When P at the O position (site 2 of 4) in LaYNb2O8 (C2) (12.5% P) is calculated with PBEsol, the a-axis length is 7.481 Å, the unit-cell edge length b is 11.88 Å, the c-axis lattice parameter is 5.221 Å, the avg. dopant–NN distance is 2.506 Å and the relative change in mean atomic volume is 12.16 %.
We ran AM05 on a (110) film of InP (about 8 Å thick, with Y for the outermost In) and found that its conduction band minimum below the vacuum level is 3.75 eV.
When the (100) surface of CuSe2 (Pnnm) (10.1 Å film) is calculated with revPBE (remark: doubtful: it includes the strain energy of another functional's geometry), the surface formation energy is 0.35 J m⁻².
We ran r2SCAN+rVV10 on Se substituting for P (8-fold site) in Sr3P4 (Cc) (1 in 16) (remark: doubtful: the moment doesn't fit the electron count, so bands are partly filled on this k-mesh) and found that its theoretical maximum gap around the Fermi energy is 0.313 eV and its theoretical HOMO-LUMO gap is 0.000 eV.